DFT results

| Formula | Symmetry | Case | Method | Remark | Result |
|---|---|---|---|---|---|
| fluorinated α-Al2O3(0001) with 10.2 F/nm² | - | reaction Al(N2H4)* + 3 F* → Al vacancy + AlF3(N2H4)(g) at a top Al atom (originally bonded to 3 F and 3 O), 1.37 nm² cell of a rebuilt version of the surface | ωB97M-V//r2SCAN+rVV10 | not checked against measurements; the surface has many rebuilt forms, and lower ones may exist | desorption energy (E_des) of the etch product 5.49 eV |
| bare monoclinic-phase HfO2 (001) substrate | - | C atom (bonded to O, and to O and Hf of the surface) of intact adsorbed CO, 0.95 nm⁻² coverage | r2SCAN ΔSCF on r2SCAN+rVV10 geometries | not checked against measurements; the surface is metastable, as it has a lower form; a bond of the surface opens; less sure, as electrons probably drifted into a level that the hole pulls down | C 1s core-level shift (CLS) from the line of C bound to O in gas-phase CO -3.17 eV; final-state term of ΔBE(C 1s) vs. gas-phase CO (reference C bonded to O) -4.19 eV |
| bare Ru(0001) | - | band of the antisymmetric W-C stretch of C bonded to O and W (one mode per cell) at the reacting site before the step W(CO)5* → W(CO)4* + CO* (earlier: W(CO)6 dissociates at its bond to CO), 1.0 nm² cell | r2SCAN+rVV10 | - | mean internuclear distance r of the bonds taking part in the stretch 2.034 Å; longitudinal Cartesian force constant between the bonded atoms 8.6 eV/Å²; portion of the band attributable to the stated motion 72 % |
| pristine Rh(111) | - | ordered monolayer of the alkyne C8H6 (R-C≡CH → RCC* + ½ H2, R = phenyl) | BEEF-vdW on rev-vdW-DF2 geometries | not checked against measurements; a small difference, which magnifies errors | reaction energy per additional molecule as coverage goes from 3.22 to 4.02 nm⁻² (negative if favourable) -2.0 eV; reaction energy per additional molecule as coverage goes from 4.02 to 4.60 nm⁻² (negative if favourable) 0.8 eV |
| unsupported (100) nanosheet comprising 6 cationic layers of antipolar Pbca-Hf0.5Zr0.5O2 | - | indices based on a 10.0 × 5.2 × 5.1 Å unit cell, layered Hf/Zr ordering, 2 adsorbed HF per face, 27 Å² surface cell | r2SCAN+rVV10 | not checked against measurements | expansion (+) or contraction (−) of the 1–2 cation layer spacing relative to bulk (numbering starts at the outermost layer, both faces averaged) -0.1 %; expansion (+) or contraction (−) of the 2–3 cation layer spacing relative to bulk (numbering starts at the outermost layer, both faces averaged) 0.0 %; expansion (+) or contraction (−) of the 3–4 cation layer spacing relative to bulk (numbering starts at the outermost layer, both faces averaged) 0.0 % |
| nickel | Fm-3m | under (110)[001] shear, all other stress components relaxed | DFT-PBEsol | past the first instability in PBEsol | length of the most stretched Ni–Ni bond at 32.4% shear strain 2.861 Å; length of the most stretched Ni–Ni bond at 33.2% shear strain 2.881 Å; length of the most stretched Ni–Ni bond at 35% shear strain 2.934 Å |
| low-density a-InGaZnO4 model with ρ = 5.53 g·cm⁻³ | - | O atom (neighbours Ga at 1.84 Å (which has 5 O), Zn at 1.95 Å (4 O), Zn at 1.98 Å (4 O), Zn at 2.28 Å (4 O)), defect-free quenched model 5 in its rearranged, lower-energy state, convolved with a 1 eV broadening function, energy axis calibrated on the observed ZnO peak | r2SCAN with half a core hole | not checked against measurements; a learned potential made the glass | absolute height of the 1st of 2 peaks in the oxygen K-edge absorption spectrum 1.11 Mb; peak absorption cross section at the oxygen K edge (2nd peak out of 2) 1.37 Mb |
| In-deficient site (V_In) with added H close to the a-HfO2/a-In2O3 interface | - | in the amorphous In2O3, 0.8 Å away from interface 1 | DFT-HSE06 | one site in one model; not checked against measurements | EB, positive when bound, relative to interstitial H 4.9 Å deep in amorphous In2O3, EF = E_CBM of amorphous In2O3 0.40 eV |